First-principles data

We ran rev-vdW-DF2 on P incorporated at one Si lattice site in the surface plane of NiSi(111) with mixed Ni–Si termination (lattice constants ordered b < a < c) and found that its h_P above the clean-surface top atomic plane is 0.09 Å, its Δr(P) relative to the lattice site is 0.09 Å, its nearest P–Ni separation is 2.25 Å, its nearest P–Si separation is 2.51 Å, its AIM atomic charge q_P is -0.26 e and its maximum displacement of the host atoms is 0.07 Å.

We ran rev-vdW-DF2 on a single phosphorus atom substituted into the molybdenum lattice 0.7 Å beneath the (111) face and found that its h_P above the clean-surface top atomic plane is -0.78 Å, its Δr(P) relative to the lattice site is 0.05 Å, its nearest P–Mo separation is 2.56 Å, its AIM atomic charge q_P is -0.95 e and its maximum displacement of the host atoms is 0.07 Å.